Computed values

interstitial Ti atom close to the interface between SiO2 and Si(001) (model no. 2), 1.0 Å into the Si from interface 1, bonded to 3 O + 1 Si at charge +2, bonded to 3 O + 1 Si at charge -1 | hybrid DFT (HSE06) (remark: one site in one model; one charge is only metastable; not converged with the cell's size) | ε(+2/+1) − E_VBM, Si -0.88 eV | (+2/+1) charge transition level below the CBM of Si 2.01 eV | Fermi level above the amorphous SiO2 VBM at which charge states +2 and +1 have equal formation energy 2.88 eV | (+2/+1) charge transition level below the CBM of amorphous SiO2 4.59 eV